- MnRhZn6 (space group Fm-3m): MACE-MPA-0 (machine-learned potential) (remark: without LO-TO splitting) top zone-centre optical mode 220 1/cm
- C5H11NO2 (space group P21/c), at 2 GPa: r2SCAN+D3(BJ) (remark: without LO-TO splitting) top zone-centre optical mode 3564 1/cm